HfAsI (space group P3m1) was studied in PBE+D3(BJ), where its static dielectric constant equals 20.3.
Hf₃N₂O₃ (space group Cmcm) (under an applied pressure of 6 GPa) was studied in rSCAN (remark: doubtful: the result may have an error that comes from the set-up or the analysis), where its conduction-band effective mass equals 1.23 m₀.
Within GLLB-SC, CuGaI₄ (space group I-4) (+1.5% (001) biaxial strain) is found to have an orientationally averaged effective hole mass (harmonic average) of 0.699 m₀.
Within optB86b-vdW, CdAl₇ (space group P4/mmm) is found to have a mean atomic volume of 17.3 Å³/atom.
cubic perovskite CsCdF3 (space group Pm-3m) was studied in GLLB-SC (remark: doubtful), where its orientationally averaged effective hole mass (harmonic average) equals 1.009 m₀.
Within MACE-MPA-0 (machine-learned potential), Na₃LiCl₄ (space group P-43m) is found to have a mean atomic volume of 28.4 Å³/atom.
cubic SrZrO₃ (space group Pm-3m) (under an applied pressure of 7.5 GPa) was studied in HSE06@PBE, where its calculated direct gap Eg,dir equals 5.593 eV.
Within PBE0, SrCu₂S₂ (space group I4/mmm) is found to have a calculated energy band gap of 2.84 eV.
Within LDA, Hf₃VO₈ (space group Amm2) is found to have a net magnetic moment μ of 0.08 μB/atom.
CuZnAs (space group F-43m) was studied in GGA-PBEsol, where its electronic density of states near the Fermi level (within about 0.2 eV) equals 0.117 states/eV per atom.
Ta3WMo3 (space group R3m) (-2.25% biaxial strain in the (0001) plane) was studied in GGA-PBEsol, where its εzz (z normal to the (0001) plane) equals 2.740 %.
In₃AsSb₂ (space group Imm2) (+1.5% (001) biaxial strain) was studied in GGA-PBEsol (remark: without LO-TO splitting), where its highest optical phonon frequency at Γ equals 204 1/cm.
Within PBE0@PBE, a sheet of Bi₃InSeSTe₄ (remark: doubtful) is found to have an E_vac − E_CBM of 3.97 eV.
K₃LiO₂ (space group Pn-3m) was studied in LDA, where its orientationally averaged effective hole mass (harmonic average) equals 3.784 m₀.
SnGeBi₂Te₅ (space group Cm) (under uniaxial strain of +3.6% in the [100] direction) was studied in GGA-PBEsol, where its first-shell Ge bond distance (max.) equals 3.206 Å and its ⟨ε⊥⟩ equals -0.776 %.
Within PBE+D3(BJ), TiSSe (space group P3m1) is found to have a second-order elastic constant C13 of 14.56 GPa, a second-order elastic constant C33 of 51.63 GPa and a second-order elastic constant C44 of 19.72 GPa.
Within PBEsol+D3(BJ), MgO (under uniaxial strain of +3% in the [111] direction) is found to have an orientationally averaged effective hole mass (harmonic average) of 0.843 m₀, a ΔE vs. the undeformed cell of 8.759 meV atom⁻¹ and an applied uniaxial stress (σ > 0 for tension) of 10.10 GPa.
Within rev-vdW-DF2, WReTe4 (space group P-6m2) is found to have an a-axis lattice constant of 3.600 Å, a lattice constant c of 13.74 Å, a crystal density of 9.483 g cm⁻³ and a nearest-neighbor distance averaged over all atoms of 2.720 Å.
Within PBE+D3, In₂GaSb₃ (space group Cmc2₁) is found to have a calculated energy band gap of 0.00 eV.
La₂VAlO₆ (space group P4/mmm) was studied in GGA-PBEsol, where its net magnetic moment μ equals 0.18 μB/atom.
Within GGA-PBEsol, NaLiGa₂Se₄ (space group C222₁) (under uniaxial strain of +0.5% in the [010] direction) is found to have an orientationally averaged effective hole mass (harmonic average) of 0.791 m₀, a ΔE vs. the undeformed cell of 0.036 meV atom⁻¹ and an applied uniaxial stress (σ > 0 for tension) of 0.091 GPa.
Al3InN4 (space group Pm-3m) was studied in r²SCAN, where its bulk modulus B0 equals 245 GPa.
CdSnSbBi (space group Pmm2) was studied in rev-vdW-DF2, where its electronic density of states near the Fermi level (within about 0.2 eV) equals 0.460 states/eV per atom and its average vF equals 6.904 10⁵ m/s.
VTaC2 (space group P-6) was studied in r²SCAN (remark: doubtful: the average over energy may be far from the value at the Fermi level itself, and can even change the other way), where its electronic density of states near the Fermi level (within about 0.4 eV) equals 0.408 states/eV per atom.